Simulation summary

a-C:H (36 at.% H, C₉₆H₅₄), one Kr atom, at the transition state in the bottleneck of one simulation cell, centered 1.64 Å from the nearest atom of the unperturbed glass, shortest contact Kr···H 2.14 Å; r2SCAN+rVV10 (remark: the glass is a bond-switching model); atoms-in-molecules (AIM) charge on krypton: 0.00 e; largest shift in position of a host atom: 0.55 Å; glass strain energy: 0.81 eV
HfSiO₄ in non-crystalline form, one Kr atom, at rest in the lowest-energy site of one cell, centered 2.59 Å from the nearest atom of the pristine glass, shortest contact Kr–O 2.82 Å; r2SCAN+rVV10 (remark: a learned potential made the glass); atoms-in-molecules (AIM) charge on krypton: 0.02 e; largest shift in position of a host atom: 0.26 Å; glass strain energy: 0.14 eV